discandium trisulfide (Sc2S3) (C2/m, no. 12) by r2SCAN → average Bader volume of Sc 10.0 Å3, average Bader volume of S 28.8 Å3
GeHfO6Sr2 (P4/mmm, no. 123) by r2SCAN → me* in the ab plane 0.46 m₀, electron effective mass along c 0.24 m₀
Ba3Al2Si2 (Immm) by r2SCAN → plasma energy ħω_p 2.10 eV, rms electron group velocity at EF 3.69 ×10⁵ m/s, bulk resistivity × electron mean free path 42.9 ×10⁻¹⁶ Ω m², lowest plasma frequency ωp 0.61 eV, maximum plasma frequency 3.01 eV, ρλ product along the best axis 22.4 ×10⁻¹⁶ Ω m²
Se2Ta3Te4 (C2/m, no. 12) by r2SCAN+rVV10 → resistivity–mean free path product along the worst axis 109 ×10⁻¹⁶ Ω m²
Ge3Sc2Zn6 (P-62m, no. 189) by r2SCAN → magnitude of CQ(Ge) 11.8 MHz, max. NQR freq. (Ge) 1.93 MHz
K3PmSe6Sm2 (C2/m, no. 12) by r2SCAN+rVV10 → electron effective mass along [010] 0.46 m₀, electron effective mass along a 0.46 m₀, out-of-plane (⊥ ab) electron effective mass m* 0.72 m₀
wolframite-type GaTaO4 (P2/c) by r2SCAN → per-atom electron population of the occupied Ga(4s) states 0.5, DOS-weighted average of E − E_VBM over occupied Ga 4s states -5.87 eV, per-atom electron population of the occupied Ga(4p) states 0.7, DOS-weighted average of E − E_VBM over occupied Ga 4p states -3.85 eV, per-atom electron population of the occupied Ta(5d) states 2.3, DOS-weighted average of E − E_VBM over occupied Ta 5d states -3.55 eV
Nb3S4 (P-3m1, no. 164) by r2SCAN+rVV10 → plasma energy ħω_p 4.05 eV, rms electron group velocity at EF 6.12 ×10⁵ m/s, bulk resistivity × electron mean free path 19.1 ×10⁻¹⁶ Ω m², lowest plasma frequency ωp 1.29 eV, maximum plasma frequency 4.88 eV, ρλ product along the best axis 13.3 ×10⁻¹⁶ Ω m²
MnSnZr (P63/mmc, no. 194) by r2SCAN → volume 20 Å^3/atom
F6PtRh (P-1, no. 2) by r2SCAN shifted to the HSE06 gap → long-wavelength limit of the optical refractive index n∞ 2.14, electronic dielectric constant 4.58, index of refraction n for 589 nm light 2.36, long-wavelength Δn 0.132, birefringence Δn at 589 nm 0.194, photon energy hν at the 1 per micron onset of direct absorption 2.33 eV
Ni4Sn12Sr (Im-3, no. 204) by r2SCAN (remark: metallic, and in good metals electrons carry most of the heat) → ratio of bulk to shear moduli (K/G) 3.09, speed of sound (longitudinal) 3.80 km/s, transverse sound velocity 1.81 km/s, mean acoustic wave velocity 2.03 km/s, Debye temp. 213 K, κph,min 0.51 W m-1 K-1
Cu2Ga2LaY (P-3m1, no. 164) by r2SCAN → resistivity–mean free path product along the worst axis 19.2 ×10⁻¹⁶ Ω m²